Task: estimate the HSEsol result for the (110) facet of VW3Cr4 intermetallic (P4/mmm) (8.4 Å film).
Answer: work function Φ 5.0 eV

Task: estimate the DFT (PBEsol) result for the (110) surface of WFePt2 (P4/mmm) (3.8 Å film).
Answer: magnetic moment 0.8 μ_B/atom

Q: What does HSE06 hybrid DFT give for a neutral Nb vacancy (next to 1 Ge, 7 Mo and 6 Nb) in Nb6Mo5Ge (C2/m) (24-atom cell)?
A: The DOS within ~0.4 eV of EF is 0.597 states/eV per atom.

Task: estimate the r2SCAN meta-GGA result for the (10-10) surface of ScTiSnN (P63mc) (13.7 Å film).
Answer: DOS within ~0.2 eV of EF 0.575 states/eV per atom

Task: estimate the r2SCAN meta-GGA result for the (100) facet of nickel hafnium arsenide NiHfAs2 (P4/nmm) (3.8 Å film).
Answer: surface energy γ 0.9 J m-2

Q: What does DFT (PBEsol) give for the (001) facet of scandium tantalum carbide Sc2Ta3C4 (C2/m) (13.7 Å film)?
A: The surface energy γ is 1.8 J m-2.

Q: What does DFT (PBEsol) give for AuCrTe2 (R-3m) (remark: without LO-TO splitting)?
A: The highest phonon wavenumber at q = 0 (without LO–TO splitting) is 254 1/cm.

Q: What does DFT (PBEsol) give for the (010) facet of LaCoAl intermetallic (C2/m) (8.9 Å film)?
A: The DOS within ~0.2 eV of EF is 0.909 states/eV per atom.